Calculated properties

We ran DFT (r2SCAN) on tetragonal GdLuSc2Al4 (P4/mmm, tetragonal) and found that its formation enthalpy is -0.4 eV per atom.
We ran DFT (r2SCAN) on cubic Nb3Ni (Pm-3n, cubic) and found that its formation enthalpy is -0.1 eV per atom.
We ran DFT (r2SCAN) on monoclinic Pd4Sn7Bi (C2/c, monoclinic) and found that its formation enthalpy is -0.3 eV per atom.
When monoclinic Pd3Se3SCl2 (Cm, monoclinic) is calculated with r2SCAN+rVV10, the formation enthalpy is -0.5 eV per atom.